DFT results

At the optB86b-vdW level, Mg2Ir3Zn6 (100) [C2/m] (8.6 Å thick film) shows a vacuum work function of 4.14 eV. According to HSE, the (010) surface of RhCoCuAl3 [Amm2] (4.1 Å film) (remark: doubtful: it includes the strain energy of another functional's geometry) has a γ_surf of 1.73 J m-2. According to GGA-PBEsol, the (001) surface of Nb2Cu [P4/nmm] (9.0 Å film) has a vacuum work function of 3.74 eV. At the HSE level, Cd3Se2Te (010) [Fdd2] (13.2 Å thick film) shows a mean distance to the closest neighbouring atom of 2.656 angstrom, a distance between the top and bottom atomic planes of the slab of 11.59 angstrom and a shortest interatomic distance of 2.586 angstrom. At the r²SCAN level, Y2Zr2N3 (001) [C2/m] (16.6 Å thick film) shows a mean distance to the closest neighbouring atom of 2.245 angstrom, a distance between the top and bottom atomic planes of the slab of 14.79 angstrom and a shortest interatomic distance of 2.069 angstrom. According to rev-vdW-DF2, the point defect Si_i× in Y8SiTe3Se3 [R-3m] (30-atom supercell) has a mean density of states in a window of roughly ±0.4 eV centred on E_F of 0.428 states/eV per atom. At the HISS+SOC level, K5AuCl4 (010) [C2/m] (8.9 Å thick film) shows an ionization potential of 5.19 eV. At the HSE06+D3(BJ) level, a sheet of SrThBr6 [Pmma] (2 layers) shows a calculated E_g of 3.79 eV. At the r²SCAN level, the point defect Y_i× in SrY2F8 [P4/mmm] (pure-element reservoirs, 33-atom supercell) shows an energy of formation of 2.44 eV. According to optPBE-vdW, CdAtCl [C2] (remark: doubtful) has a reciprocal of the direction-averaged inverse hole effective mass of 1.435 mₑ. At the optB86b-vdW level, BaAu2GaAl [P4/nmm] shows a mean density of states in a window of roughly ±0.2 eV centred on E_F of 0.588 states/eV per atom. According to HSE12s+SOC, ScZrZn2 (110) [Fm-3m] (9.3 Å thick film) has a mean density of states in a window of roughly ±0.2 eV centred on E_F of 0.697 states/eV per atom.